First-principles data

[r²SCAN+rVV10//rev-vdW-DF2] Si-terminated TaSi2(10-12) slab with adsorbed cyclo[CH(SiH3)CHCHCHCH] (remark: the same calculation in rev-vdW-DF2 missed its lab check on binding energies; an adsorbed state has a lower form, perhaps behind a barrier; some starts fell apart, so it may be short-lived): free energy of adsorption with harmonic vibrational contributions at 200 °C and 10 Pa = 0.09 eV, free energy of adsorption with harmonic vibrational contributions at 300 °C and 10 Pa = 0.39 eV, free energy of adsorption with harmonic vibrational contributions at 400 °C and 10 Pa = 0.68 eV
[ωB97M-V//ωB97X-D3(BJ)] gaseous GaMe(OMe), name: methoxo(methyl)gallium: cation energy change on optimisation from the neutral molecule's geometry = -1.11 eV, E(anion//anion) − E(anion//neutral) = -0.38 eV
[optB88-vdW on rev-vdW-DF2 geometries] bare Co(0001), ordered monolayer of the alcohol C4H10O (R-OH → RO* + ½ H2, R = butyl), 3.81 molecules per nm², 1 per cell (remark: not checked against measurements): ΔE_rxn per molecule (vs uncoated surface + gas, negative if favourable) = -1.26 eV
[r²SCAN+rVV10] clean RuAl(110) with adsorbed CH3F, molecular adsorbate, areal density 1.00 nm⁻²: net QTAIM charge of the adsorbate = -0.03 e, change in work function on adsorption (ΔΦ) = -0.62 eV